HISS predicts that an O vacancy whose neighbors include 2 N in place of 2 O, near the interface of a-HfO2 on a-In2O3 (2.4 Å into the a-In2O3 from interface 1) (remark: one site in one model; shallow levels aren't counted; the defect moves or rebonds away from this site; includes a wider rearrangement of the stack; a more oxidized form may be more stable) has a stable charge state q at EF = EV (amorphous In2O3) of 6 e.